Simulation summary

According to GGA-PBE, AlIn3P4 (space group P-43m) has a lowest optical phonon at the zone centre (negative if imaginary) of 66.37 cm⁻¹.